Computed values

formula	symmetry	theory	work function φ [eV]
(10$\bar{1}$1)-oriented hexagonal WFe surface	P6$_{3}$/mmc	r²SCAN	4.2